First-principles data

compound & symmetry & case & method & remark & result \\
\hline
Hf$_{0.5}$Zr$_{0.5}$O$_{2}$ on SiO$_{2}$ (both amorphous) & - & Zr atom (bonded to 5 O at 1.97 to 2.81 Å; 3.9 Å from the defect's centre; 2.3 Å into the amorphous Hf0.5Zr0.5O2 from the interface) at an O vacancy (charge -2; 5.6 Å into the amorphous Hf0.5Zr0.5O2 from the interface) in a stack & r2SCAN ΔSCF on HSE06 geometries & atoms' shifts narrowly missed their lab check; one small model of the interface; includes a wider rearrangement of the stack & ΔE$_{B}$(Zr 3d) referenced to the average line position inside the a-Hf$_{0.5}$Zr$_{0.5}$O$_{2}$ layer without the defect -2.10 eV \\
HfO$_{4}$Zr & No. 7 & nearest-neighbor Y$_{\mathrm{Hf}}$–N$_{\mathrm{O}}$ pair, polar orthorhombic phase, Hf and Zr in alternate (001) planes, charge +2, on the O site with 2 Zr at 2.04 to 2.16 Å and 1 Hf at 2.13 Å, atom: Zr with 6 O at 2.09 to 2.24 Å and 1 N at 2.28 Å, 2.2 Å from the defect & r2SCAN ΔSCF & such values missed their lab check, which had only other elements & Zr 3d core-level shift (CLS) referenced to the ideal bulk crystal 0.18 eV; initial-state term of ΔE$_{B}$(Zr 3d) (defective minus perfect crystal) 0.23 eV; final-state contribution to the Zr 3d core-level shift relative to the perfect crystal -0.05 eV \\
orthorhombic Hf$_{0.5}$Zr$_{0.5}$O$_{2}$ capacitor with TiN(111) electrodes & - & Zr atom (bonded to 5 O at 2.17 to 2.34 Å; bonded to the added O; 2.5 Å into the orthorhombic Hf0.5Zr0.5O2 from the electrode's outer plane that the polarization points towards) at interstitial O (1.4 Å outside the electrode's outer plane that the polarization points towards) in a stack & LAK ΔSCF on r2SCAN geometries & atoms' shifts narrowly missed their lab check; one small model of the interface; the stack's own moments are left out; without the defect, a final state screened by an electron from the metal, up to 1 eV under the poorly screened one & Zr 3d CLS vs. the same atom with the defect absent 0.32 eV \\
amorphous ZrO2 on amorphous Al2O3 & - & Zr atom (bonded to 5 O at 2.03 to 2.14 Å; 2.1 Å from the defect's centre; 0.9 Å into the amorphous ZrO2 from the interface) at an O vacancy (charge 0; 1.9 Å into the amorphous ZrO2 from the interface) in a stack & PBEsol ΔSCF on HSE06 geometries & atoms' shifts narrowly missed their lab check; one small model of the interface & ΔE$_{B}$(Zr 3d) referenced to the average line position inside the a-ZrO$_{2}$ layer without the defect -0.90 eV; zirconium 3d chemical shift excluding final-state screening, referred to the average photoemission line inside the amorphous ZrO$_{2}$ film without the defect -0.47 eV; final-state contribution to the Zr 3d core-level shift relative to the mean line inside defect-free amorphous ZrO$_{2}$ -0.43 eV \\
alpha-Al$_{2}$O$_{3}$ & - & nearest-neighbor Zr$_{\mathrm{Al}}$–C$_{\mathrm{O}}$ pair, charge +1, atom: Zr with 5 O at 1.98 to 2.22 Å and 1 C at 2.16 Å, part of the defect & PBEsol ΔSCF on r2SCAN geometries & such values missed their lab check, which had only other elements & Zr 3d XPS chemical shift vs. Zr on the Al site (q = +1) -1.09 eV \\
hexagonal La$_{2}$O$_{3}$ & No. 164 & nearest-neighbor O$_{\mathrm{i}}$–Zr$_{\mathrm{La}}$ pair, charge +1, on the O site with 6 La at 2.73 Å, atom: Zr with 6 O at 2.08 to 2.27 Å, part of the defect & HSE06 ΔSCF on r2SCAN geometries & such values missed their lab check, which had only other elements & Zr 3d XPS chemical shift vs. Zr on the La site (q = +1) -0.03 eV \\